H₃PO₄-mediated Ti–O bond scission in the TiO₂ model cluster Ti(OH)₃-OTi(OH)₃ in water, no further explicit waters, etchant at 1 mol/L, an alternative to the lowest path found, a path on which the metal first binds the new group / ωB97M-V/C-PCM//B3LYP-D4 (remark: this method missed its lab check; the metal has fewer neighbors than in many solids, so may react far more easily than its film; the metal may hold too few waters; ωB97M-V's barriers on metals are below measured ones; forms with a further bridge, which can be much lower, were left out) / Gibbs energy barrier at 25 °C (largest rise from the reactants or any minimum reached first): 53.7 kJ/mol
aqueous-phase Si–C bond cleavage by H2O in a Si(OH)₃-CH₃ cluster model of low-k organosilicate glass, direct reaction in pure water with no adduct, 6 more waters included explicitly, alternative to the lowest route found / r²SCAN-D4/SMD//B3LYP-D4 (remark: this method missed its lab check) / Gibbs energy barrier at 25 °C (largest rise from the reactants or any minimum reached first): 184.2 kJ/mol
Si-Si scission by F⁻(aq) (Si model cluster: SiH(SiH₃)₂-SiH₃), microsolvated by 6 additional H2O, c(etchant) = 1 mol/L, direct path without an adduct / ωB97M-V/SMD//B3LYP-D4 (remark: this method missed its lab check) / Gibbs energy barrier at 25 °C (largest rise from the reactants or any minimum reached first): 114.4 kJ/mol / log10 of the Eyring rate per bond in s⁻¹ (25 °C, 1 mol/L of etchant): -7.3 / log10 of the second-order Eyring rate constant per bond in L mol⁻¹ s⁻¹ (25 °C, dilute limit): -7.3
aqueous cleavage of the Ge-Ge bond of GeH(GeH₃)₂-GeH₃ (a cluster model of germanium) by HF with H₃O⁺, direct reaction with 1 molar preassociated etchant, no adduct formed, 3 added explicit waters, not the lowest path identified / LC-ωPBE-D3(BJ)/SMD//B3LYP-D4 (remark: this method missed its lab check; a structure keeps a stray imaginary mode; ωB97M-V's barriers for Ge and SiGe are far above those from measured etch rates) / Gibbs energy barrier at 25 °C (largest rise from the reactants or any minimum reached first): 190.2 kJ/mol
the aqueous oxidation of the In-As bond of In(OH)2(H2O)-AsH2 (a cluster model of InAs) by Cl2, 3 further explicit waters, etchant at 1 mol/L, an alternative to the lowest path found, multistep oxidation / r²SCAN-D4/SMD//B3LYP-D4 (remark: this method missed its lab check; rough, as a constrained structure stands in for a saddle; the metal has fewer neighbors than in many solids, so may react far more easily than its film; the metal may hold too few waters; ωB97M-V's barriers on metals are below measured ones) / Gibbs energy barrier at 25 °C (largest rise from the reactants or any minimum reached first): 26.8 kJ/mol
H₃O⁺-assisted hydrolysis of the Hf–N bond of Hf(OH)₃-NHHf(OH)₃ (a model cluster for the oxidized hafnium nitride surface) in water, hydrolysis reaction, 3 additional explicit waters, etchant concentration 1 mol/L / LC-ωPBE-D3(BJ)/SMD//B3LYP-D4 (remark: this method missed its lab check; the vibrations don't confirm a saddle; the metal has fewer neighbors than in many solids, so may react far more easily than its film; the metal may hold too few waters; ωB97M-V's barriers on metals are below measured ones; forms with a further bridge, which can be much lower, were left out) / Gibbs energy barrier at 25 °C (largest rise from the reactants or any minimum reached first): 57.2 kJ/mol / log10 of the Eyring rate per bond in s⁻¹ (25 °C, 1 mol/L of etchant): 2.8
aqueous oxidation of the Si-Si bond of SiF3-SiF3 (a cluster model of silicon) by peracetic acid, 1 M etchant, 3 extra explicit solvent waters, competing path to the lowest found, oxidation in multiple steps / ωB97M-V/C-PCM//B3LYP-D4 (remark: this method missed its lab check) / Gibbs energy barrier at 25 °C (largest rise from the reactants or any minimum reached first): 31.4 kJ/mol
aqueous cleavage of the Si-C bond of Si(OH)2-CH2 in the ring Si(OH)2CH2(SiH2CH2) (a cluster model of SiC or SiCO) by water, model with 3 extra explicit waters, reacting directly in pure water without forming an adduct / ωB97M-V/C-PCM//B3LYP-D4 (remark: this method missed its lab check) / Gibbs energy barrier at 25 °C (largest rise from the reactants or any minimum reached first): 128.0 kJ/mol / log10 of the Eyring rate per bond in s⁻¹ (25 °C, in pure water): -9.6
the aqueous oxidation of the Si-Si bond of SiH2(OH)-SiH3 (a cluster model of silicon) by ClO⁻, 3 further explicit waters, etchant at 1 mol/L, an alternative to the lowest path found, multistep oxidation / ωB97M-V/SMD//B3LYP-D4 (remark: this method missed its lab check; only the oxidant's O transfer was searched, and its Cl transfer may be much faster) / Gibbs energy barrier at 25 °C (largest rise from the reactants or any minimum reached first): 44.0 kJ/mol
the aqueous cleavage of the Mo-O bond of MoO2(OH)-OMoO2OH (a cluster model of MoO3) by HF2⁻, 6 further explicit waters, etchant at 1 mol/L, a path on which the metal first binds the new group / ωB97M-V/SMD//B3LYP-D4 (remark: this method missed its lab check; the metal has fewer neighbors than in many solids, so may react far more easily than its film; the metal may hold too few waters; ωB97M-V's barriers on metals are below measured ones; forms with a further bridge, which can be much lower, were left out) / Gibbs energy barrier at 25 °C (largest rise from the reactants or any minimum reached first): 29.6 kJ/mol / log10 of the Eyring rate per bond in s⁻¹ (25 °C, 1 mol/L of etchant): 7.6
aqueous cleavage of the Si-C bond of Si(OH)-CH2 at a corner of the cage Si4(CH2)6, whose other corners bear H (a cluster model of SiC) by acid hydrolysis with H3O⁺, with 3 extra water molecules treated explicitly, 1 mol L⁻¹ etchant, via a dissociative pathway / LC-ωPBE-D3(BJ)/SMD//B3LYP-D4 (remark: this method missed its lab check; probably too high, as the hydronium must stay beside the bond) / Gibbs energy barrier at 25 °C (largest rise from the reactants or any minimum reached first): 160.0 kJ/mol / log10 of the Eyring rate per bond in s⁻¹ (25 °C, 1 mol/L of etchant): -15.2
the aqueous oxidation of the Ge-Ge bond of Ge(OH)F2-GeH3 (a cluster model of germanium) by H2O2, 3 further explicit waters, etchant at 1 mol/L, multistep oxidation / PBE0-D3(BJ)/SMD//B3LYP-D4 (remark: this method missed its lab check; B3LYP-D4 and ωB97M-V disagree, so the saddle may be misplaced; a lower path may exist; ωB97M-V's barriers for Ge and SiGe are far above those from measured etch rates) / Gibbs energy barrier at 25 °C (largest rise from the reactants or any minimum reached first): 107.1 kJ/mol / log10 of the Eyring rate per bond in s⁻¹ (25 °C, 1 mol/L of etchant): -6.0
HCl-mediated In–N bond scission in the InN model cluster In(OH)₂(H₂O)-NH₂ in water, 3 additional explicit water molecules, 1 M preassociated etchant, incoming ligand binds to the metal first / ωB97M-V/SMD//B3LYP-D4 (remark: this method missed its lab check; the metal has fewer neighbors than in many solids, so may react far more easily than its film; the metal may hold too few waters; ωB97M-V's barriers on metals are below measured ones) / Gibbs energy barrier at 25 °C (largest rise from the reactants or any minimum reached first): 49.9 kJ/mol / log10 of the Eyring rate per bond in s⁻¹ (25 °C, 1 mol/L of preassociated etchant): 4.0
cleavage of the Si–Si bond in the Si cluster model SiF₃-SiH₂OH by aqueous OH⁻, 3 additional explicit water molecules, 1 M etchant, associative mechanism / PBE0-D3(BJ)/SMD//B3LYP-D4 (remark: this method missed its lab check) / Gibbs energy barrier at 25 °C (largest rise from the reactants or any minimum reached first): 103.6 kJ/mol / log10 of the Eyring rate per bond in s⁻¹ (25 °C, 1 mol/L of etchant): -5.4
H₃PO₄-mediated Zr–O bond scission in the ZrO₂ model cluster Zr(OH)₃-OZr(OH)₃ in water, 1 further explicit water, etchant at 1 mol/L, an alternative to the lowest path found, a path on which the metal first binds the new group / ωB97M-V/C-PCM//B3LYP-D4 (remark: this method missed its lab check; the metal has fewer neighbors than in many solids, so may react far more easily than its film; the metal may hold too few waters; ωB97M-V's barriers on metals are below measured ones; forms with a further bridge, which can be much lower, were left out) / Gibbs energy barrier at 25 °C (largest rise from the reactants or any minimum reached first): 91.5 kJ/mol
the aqueous cleavage of the Ge-F bond of Ge(OH)3-F by HF, 3 further explicit waters, etchant at 1 mol/L, associative path / PBE0-D3(BJ)/SMD//B3LYP-D4 (remark: this method missed its lab check) / Gibbs energy barrier at 25 °C (largest rise from the reactants or any minimum reached first): 26.4 kJ/mol / log10 of the Eyring rate per bond in s⁻¹ (25 °C, 1 mol/L of etchant): 8.2